Simulation summary

crystal; case; theory; remark; result
zinc blende GaP; Zr_Ga, total spin moment of 0 μB in the +1 charge state and 1 μB in the 0 charge state; DFT-r2SCAN; -; "mass-weighted displacement ΔQ between charge states +1 and 0 1.08 amu^½ Å; maximum atomic displacement between charge states +1 and 0 0.04 angstrom"
near-interface O interstitial in the o-Hf₀.₅Zr₀.₅O₂(100)/a-SiO₂ stack; 0.5 Å into amorphous SiO₂ from interface 2, bonded to 1 O + 1 Zr at charge 0 and to 1 Hf + 1 Si + 1 Zr at charge -2; DFT-HSE06; "one site in one model; this method missed its lab check; includes rebonding"; mass-weighted displacement ΔQ between charge states 0 and -2 10.5 amu^½ Å